Computed values

Task: estimate the r2SCAN+rVV10 result for an unsupported (101) nanosheet comprising 6 cationic layers of orthorhombic Pca21-Hf₀.₅Zr₀.₅O₂ (P ∥ c, alternating Hf/Zr planes, 3 H₂O(ads) per face and 1 H⁺ moved (P+ face → P− face) per 37 Å²) (remark: not checked against measurements).
Answer: mean bond length of H2O bound to 1 cation (at the polarization's negative face) 2.35 Å and mean Bader charge of H2O bound to 1 cation (at the polarization's negative face) 0.00 e

Q: What does r2SCAN+rVV10 give for a substrate-free (100) film of beta-Ga₂O₃ (C2/m) made up of 6 cationic layers (2 HCl adsorbed per side per 35 Å², (2×1) surface unit cell, indices of the 12.2 × 3.0 × 5.8 Å bulk cell) (remark: not checked against measurements)?
A: The mean bond length of H2O bound to 1 cation (at the surface) is 2.03 Å and the mean Bader charge of H2O bound to 1 cation (at the surface) is 0.04 e.

Q: What does r2SCAN+rVV10 give for a free-standing (112) slab of tetragonal (P42/nmc) HfO₂ with 8 cation layers (orientation given for a 3.6 × 3.6 × 5.2 Å bulk cell, each surface carrying 2 adsorbed H₂O per 36 Å²) (remark: not checked against measurements; it may have no barrier to the lower form; only metastable)?
A: The mean bond length of H2O bound to 1 cation (at the surface) is 2.23 Å and the mean Bader charge of H2O bound to 1 cation (at the surface) is 0.03 e.